Simulation summary

At the vdW-DF2 level, a neutral P-on-S antisite defect in a sheet of Ag$_2$CdP$_2$S$_6$ (33-atom cell) (remark: doubtful) shows an ionization energy of 6.01 eV.

At the GGA-PBEsol level, AgF$_4$La (101) (#123) (13.2 Å film) shows an ionization energy of 6.07 eV.

At the r2SCAN+rVV10 level, CoPTe (010) (#14) (5.8 Å film) shows an ionization energy of 5.04 eV.

At the DFT-LDA level, a slab model of the (110) surface of MgTe$_2$Zn (about 11 Å thick, with S for the outermost Te) shows an ionization energy of 5.64 eV.

According to rev-vdW-DF2, a free-standing 2D crystal of S$_4$Se$_2$Sn$_3$ (#12) (2 layers) has an ionization energy of 6.29 eV.

According to HSE06+D3, a free-standing 2D crystal of I$_2$Mg (#156) (2 layers) has an ionization energy of 7.07 eV.

At the r²SCAN level, the (11-20) surface of RaCd2P2 (P-3m1) (6.6 Å film) shows an ionization energy of 3.79 eV.

At the r²SCAN level, F$_6$FrNb (11-20) (#148) (12.2 Å film) shows an ionization energy of 9.87 eV.

According to r²SCAN, a (100) film of TaAsO5 (about 10 Å thick (on the ordered crystal's own axes), with S for the outermost O) has an ionization energy of 6.47 eV.

At the r²SCAN level, Br$_3$KSr (110) (#63) (12.6 Å film) shows an ionization energy of 6.67 eV.

At the r²SCAN level, the (11-20) surface of KCdSbCl6 (P312) (3.4 Å film) shows an ionization energy of 6.93 eV.

At the HSE06+D3(BJ) level, a free-standing 2D crystal of S$_3$TeW$_2$ (#12) (2 layers) shows an ionization energy of 4.64 eV.

According to DFT-LDA, AgCdInS$_3$ (010) (#8) (6.1 Å film) has an ionization energy of 5.89 eV.

At the rVV10 level, a sheet of Hf3S4Te2 (C2/m) (1 layer) shows an ionization energy of 5.09 eV.

At the r2SCAN+D3(BJ) level, CaClCs$_2$I$_3$ (010) (#71) (6.0 Å film) shows an ionization energy of 6.05 eV.

According to HSE, Pd$_2$SSe$_2$Te (100) (#4) (6.1 Å film) (remark: doubtful: this k-mesh is coarse for a metal) has an ionization energy of 5.50 eV.

According to r2SCAN+rVV10, a sheet of W3MoS4Te4 (Cm) (1 layer) has an ionization energy of 5.24 eV.

At the HSE level, PtSe (101) (#84) (9.6 Å film) shows an ionization energy of 5.75 eV.

According to EV93, the (110) surface of La3AuS6 (P-1) (10.7 Å film) (remark: doubtful: the cells may differ in a second way, such as a distortion that only some of them made, so their differences needn't come from the stated change) has an ionization energy of 5.01 eV.

At the r²SCAN level, CdHRb$_2$Sb (010) (#11) (4.7 Å film) shows an ionization energy of 2.62 eV.

According to r²SCAN, CSi$_6$Sn (010) (#8) (7.3 Å film) has an ionization energy of 4.68 eV.

According to GGA-PBEsol, As$_4$BeGe$_2$Zn (100) (#82) (11.0 Å film) has an ionization energy of 5.07 eV.

According to r²SCAN, H$_6$MnNaRb$_2$ (11-20) (#164) (11.9 Å film) has an ionization energy of 1.91 eV.

At the HSE12s+SOC level, the (100) surface of BaCuBSe3 (C2/m) (10.3 Å film) (remark: doubtful: the cells may differ in a second way, such as a distortion that only some of them made, so their differences needn't come from the stated change) shows an ionization energy of 4.40 eV.

According to HISS+SOC, a slab model of the (010) surface of Li$_2$O$_3$Pb (about 14 Å thick, with Cr for the outermost Pb) (remark: doubtful: this k-mesh is coarse for a metal) has an ionization energy of 7.41 eV.

At the DFT-LDA level, the (11-20) surface of CuPt-ordered In2PAs (R3m) (8.5 Å film) shows an ionization energy of 5.25 eV.

At the DFT-LDA level, MgSSe$_3$Zn$_3$ (010) (#8) (6.0 Å film) shows an ionization energy of 6.22 eV.

According to HSE, orthorhombic Cl$_2$Pb (001) (10.0 Å film) has an ionization energy of 7.80 eV.

According to HSE, Br$_2$In (001) (#52) (15.5 Å film) has an ionization energy of 7.19 eV.

At the r²SCAN level, the (101) surface of Cu2ZrF8 (I422) (4.7 Å film) shows an ionization energy of 7.51 eV.

At the GGA-PBEsol level, the (100) surface of NiTa2O6 (P42/mnm) (7.1 Å film) shows an ionization energy of 6.80 eV.

At the N12 level, GeKTe$_3$ (001) (#2) (19.6 Å film) shows an ionization energy of 3.40 eV.